Simulation summary

With PBEsol, we obtain for In₅N₄P in R3m, No. 160 (under uniaxial strain of -0.75% in the [0001] direction) a lowest optical phonon at the zone centre (negative if imaginary) of 36.13 cm⁻¹.